With DFT-PBEsol, we obtain for MgFeIr in Imma (spins up-down-up-down) a density of states within about 0.4 eV of the Fermi level of 1.007 states/eV per atom, a largest spin moment on one atom of 2.213 μB and an energy relative to the parallel start of 50.62 meV per Fe atom.
With DFT (r2SCAN), we obtain for Zn2VSe4 in I-4 (+1.2% biaxial strain in the (001) plane) a strain normal to the (001) plane of -1.291 %.
With DFT-PBEsol, we obtain for Fe2Co3 in P3m1 (remark: doubtful) a magnetic moment of 1.91 μB per atom.
Calculations on Co10CuNi in Cm with DFT (LDA) yield a magnetic moment of 1.32 μB per atom.
With EAM (force field), we obtain for Ti5Co4Cu in P4/mmm a shear modulus (Hill average) of 30.56 GPa, a Young's modulus (Hill average) of 84.80 GPa, an elastic constant C11 of 132.6 GPa, an elastic constant C12 of 120.8 GPa, an elastic constant C13 of 123.9 GPa and an elastic constant C33 of 127.5 GPa.
With GW (G0W0@r2SCAN), we obtain for MgBe4SSe4 in R3m a calculated band gap of 3.44 eV.
With rev-vdW-DF2+U, we obtain for Sc2TiO in P63/mmc (+2% biaxial strain in the (0001) plane, other dimensions held) a density of states within about 0.2 eV of the Fermi level of 0.812 states/eV per atom.
With PET-OMAD-S (machine-learned potential), we obtain for Sr2Cu2SiGe3 in Amm2 a formation energy of -0.45 eV per atom.
Calculations on VPdGa in P63/mmc with DFT (r2SCAN) (remark: not the ground state; doubtful) yield a bulk modulus of 179 GPa.
Calculations on BaAl2Ga2O7 in P63/m (at 4.5 GPa) with hybrid DFT (HSE06) yield a change in volume of -2.631 %.
With DFT-PBEsol, we obtain for Sn4Si9C in Cm (remark: doubtful: it includes the strain energy of another functional's geometry) a formation energy of 0.25 eV per atom.
Calculations on SrRhAs in P213 with DFT (r2SCAN) yield a lattice constant a of 6.530 Å, a density of 6.332 g/cm³ and a mean distance to the nearest neighbour of 2.660 Å.
As measured, unstrained TiRu (B2, Pm-3m) has a band gap of 0 eV (a metal, no gap). With DFT-PBEsol, we obtain for B2 TiRu in Pm-3m (+2.25% shear strain between [110] and [001]) a calculated band gap of 0.00 eV.
With r2SCAN+rVV10, we obtain for Pb2ZnO2Cl2 in C2/m an electron effective mass of 0.45 electron masses.
Calculations on YTiMoIr2 in I-4m2 with TM yield a formation energy of -0.46 eV per atom.
Calculations on GdCuO3 in R-3c with OFR2 yield a magnetic moment of 1.39 μB per atom.
With HSE12, we obtain for rhombohedral Lu6MoO12 a calculated band gap of 4.05 eV.
Calculations on Be8CoIrAl2 in P-4m2 (+1% uniaxial strain along [100], other dimensions held) with DFT (r2SCAN) yield a mean distance to the nearest neighbour of 2.237 Å, a shortest distance from Al to its first shell of neighbours of 2.461 Å and a longest distance from Al to its first shell of neighbours of 2.654 Å.
Calculations on Ni2CrS4 in I-42m with DFT (LDA) (remark: doubtful: it includes the strain energy of another functional's geometry) yield a formation energy of -0.63 eV per atom.
With hybrid DFT (HSE06), we obtain for AuCuFe2O4 in P-6m2 (+2.4% biaxial strain in the (0001) plane) a largest spin moment on one atom of 4.222 μB.
With DFT (r2SCAN), we obtain for TaNb10 in C2/m (at 10 GPa) a longest distance from Nb to its first shell of neighbours of 2.827 Å and a change in volume of -5.031 %.
With AM05, we obtain for Ca2AgCuS2F2 in P-4m2 (on the lattice of Sr2AgCuS2F2) a hole mass (harmonic mean over directions) of 0.896 m_e.
Calculations on Ag5RhPt2 in P3m1 with MACE-MPA-0 (machine-learned potential) yield a volume of 16.8 Å³ per atom.
With hybrid DFT (HSE06), we obtain for Mn2Ir4TlAl in P4/mmm (remark: not the ground state; doubtful: it includes the strain energy of another functional's geometry) a formation energy of -0.31 eV per atom.